DFT results

Crystal & System & Functional & Remark & Energy relative to the polar o-phase (Pca2_1) [meV per formula unit] \\
\hline
tetragonal (P42/nmc) HfO2 with uncompensated vacancies on 4.69% of the O sites & stress-free, Hf32O61 cell & LDA & the same calculation in r2SCAN+rVV10 missed its lab check & 56.4 \\
niobium- and nitrogen-doped Hf0.5Zr0.5O2 in the nonpolar Pbcn o-phase (12.5% of cation sites and 6.25% of anion sites, respectively) & σ = 0, single SQS configuration, Hf14Zr14Nb4O60N4 & GGA-PBEsol & not checked against measurements & 76.9 \\
non-polar orthorhombic (Pbcn) HfO2 with In on 6.25% of the cation sites and Nb on 6.25% of the cation sites & stress-free, one quasi-random Hf28In2Nb2O64 cell & HSE06 on r2SCAN+rVV10 geometries & not checked against measurements & -21.5 \\
dual cation-doped m-HfO2 (P21/c) with La on 12.5% and Ge on 6.25% of cation sites and charge-compensating vacancies on 3.12% of O sites & σ = 0, single SQS configuration, Hf26La4Ge2O62 & r²SCAN & not checked against measurements; the polar phase is strongly distorted; the monoclinic phase is strongly distorted & -0.2 \\
Ca-doped m-HfO2 (space group P21/c), 3.12 cat.% Ca, with 1.56% compensating and 1.56% uncompensated vacancies on the O sites & σ = 0, single SQS configuration, Hf31CaO62 & HSE06 on r2SCAN+rVV10 geometries & not checked against measurements & -57.7 \\
dual cation-doped m-HfO2 (P21/c) with Al on 3.12% and Gd on 3.12% of cation sites and charge-compensating vacancies on 1.56% of O sites & σ = 0, single SQS configuration, Hf30AlGdO63 & GGA-PBEsol & not checked against measurements & -57.4 \\
non-polar orthorhombic (Pbcn) Hf0.75Zr0.25O2 with uncompensated vacancies on 1.56% of the O sites & stress-free, one quasi-random Hf24Zr8O63 cell & HSE06 on r2SCAN+rVV10 geometries & not checked against measurements & 31.1 \\
antipolar orthorhombic (Pbca) HfO2 with Fe on 12.5% of the cation sites and compensating vacancies on 3.12% of the O sites & stress-free, one quasi-random Hf28Fe4O62 cell & r²SCAN & not checked against measurements; an electronic state is unsure & -1.9 \\
ZrO2, tetragonal, S.G. P42/nmc, cation sites 3.12% Gd and 3.12% Ta & σ = 0, single SQS configuration, Zr30GdTaO64 & LDA & the same calculation in r2SCAN+rVV10 missed its lab check & 8.0 \\
non-polar orthorhombic (Pbcn) HfO2 with Si on 3.12% of the cation sites and uncompensated vacancies on 1.56% of the O sites & stress-free, one quasi-random Hf31SiO63 cell & HSE06 on r2SCAN+rVV10 geometries & not checked against measurements & 9.2 \\
antipolar orthorhombic (Pbca) ZrO2 with Si on 6.25% of the cation sites, with the dopants filling adjacent cation planes in turn, normal to the polar phase's c axis & Zr30Si2O64 supercell, cell shape and volume relaxed to zero stress & r²SCAN & not checked against measurements & 1.9 \\
Ge-doped antipolar o-Hf0.5Zr0.5O2 (Pbca) with Ge on 3.12% of cation sites and 1.56% of O sites vacant without charge compensation & σ = 0, single SQS configuration, Zr16Hf15GeO63 & LDA & not checked against measurements & -8.2 \\